B3LYP-D4/C-PCM predicts that the 3rd TS of Si-O scission in SiO₂ wet etching (etchant H₃PO₄, water solvent, cluster model SiF₃-OSiH₃) (3 further explicit waters, etchant at 1 mol/L, associative path; at this point: H transfer) has an interatomic distance r(Si-O) for the bond to the departing group of 1.811 Å and a magnitude of the imaginary frequency ν‡ of 561 cm^-1. B3LYP-D4/C-PCM predicts that the fifth intermediate in the aqueous cleavage of the Si-O bond of SiF3-OGe(OH)3 (a cluster model of SiGe's oxide) by water (helped by H3PO4) (3 further explicit waters, etchant at 1 mol/L, associative path; at this point: adduct) has an interatomic distance r(Si-O) for the bond to the departing group of 1.834 Å. B3LYP-D4/C-PCM predicts that the second transition state in the aqueous cleavage of the Si-O bond of Si(CH3)-O at a corner of the cage Si4O6, whose other corners bear H (a cluster model of a low-k organosilicate) by H3PO4 (3 further explicit waters, etchant at 1 mol/L, associative path; at this point: Si-O breaks and 2 H transfers) has an interatomic distance r(Si-O) for the bond to the departing group of 1.931 Å and a magnitude of the imaginary frequency ν‡ of 340 cm^-1. ωB97X-D3(BJ) predicts that the transition-state structure for vapor-phase formation of Si(CH₃)₃(OSiH₂OSiH₂OH) and CH₃OH from Si(CH₃)₃(OCH₃) and HOSiH₂OSiH₂OH (singlet path; second reactant: a molecular model of a pair of neighbouring silanols; surface modeled: silica) has a length of the breaking Si–O bond of 1.85 Å, a Mayer bond order (MBO) of the Si–O bond being broken of 0.70, a length of the breaking H–O bond of 1.44 Å, a Mayer bond order (MBO) of the H–O bond being broken of 0.21, a r_Si–O (forming bond) of 2.09 Å and a forming-bond Si-O Mayer BO of 0.48. B3LYP-D4/C-PCM gives the first intermediate in the aqueous cleavage of the Si-O bond of SiH3-OH by HF2⁻ (3 further explicit waters, etchant at 1 mol/L, associative path; at this point: adduct) an interatomic distance r(Si-O) for the bond to the departing group of 1.899 Å, a new Si–F bond length of 1.759 Å and a new bond–leaving group bond angle of 178 degrees. B3LYP-D4/C-PCM gives the third transition state in the aqueous cleavage of the Si-O bond of Si(CH2NH2)(OH)2-OSiH3 (a cluster model of a low-k film or a silane's monolayer) by water (helped by H3PO4) (3 further explicit waters, etchant at 1 mol/L, associative path; at this point: Si-O breaks and H transfer) an interatomic distance r(Si-O) for the bond to the departing group of 1.877 Å and a magnitude of the imaginary frequency ν‡ of 596 cm^-1. B3LYP-D4/C-PCM predicts that the second transition state in the aqueous cleavage of the Si-O bond of Si(OH)2-O in the ring Si(OH)2O(SiH2O) (a cluster model of strained SiO2) by OH⁻ (3 further explicit waters, etchant at 1 mol/L, associative path; at this point: H transfer) has an interatomic distance r(Si-O) for the bond to the departing group of 1.726 Å and a magnitude of the imaginary frequency ν‡ of 752 cm^-1. B3LYP-D4/C-PCM gives the third transition state in the aqueous cleavage of the Si-O bond of Si(OH)F2-OH by H3PO4 (3 further explicit waters, etchant at 1 mol/L, associative path; at this point: Si-O breaks) an interatomic distance r(Si-O) for the bond to the departing group of 2.321 Å and a magnitude of the imaginary frequency ν‡ of 155 cm^-1.